First-principles data

| compound | case | functional | remark | activation barrier (from the adsorbed state) [eV] | overall barrier (largest rise from any state to a later one, desorption included) [eV] |
|---|---|---|---|---|---|
| H/Ge(100)-(2×1) with H-Ge-Ge-H dimers | etch step (*Ge)2(*GeH)GeH + H2O(g) + H2O(g) → (*Ge)2GeH(OH) + *GeH2 + H2O(g) (H2O breaking the Ge-Ge dimer bond, with a second H2O as the proton's relay), cell area 1.28 nm² | HSE06-D3(BJ)//r2SCAN+rVV10 | r2SCAN+rVV10 missed its lab check on barriers | 1.24 | 1.24 |